{"compound": "substitutional palladium on an tantalum site in a-Ta50C25N25", "system": "mean over sites", "method": "RPBE on r2SCAN geometries", "remark": "not checked against measurements; a learned potential made the glass; some hops end in hardly any well; some hops differ from the host atom's; only 2 sites gave a value; sites were chosen for an easy hop of the host's atom", "ΔQ relative to Ta self-diffusion (ΔE_m − E_b, vacancy mechanism, E_b > 0 for attraction) [eV]": -1.05}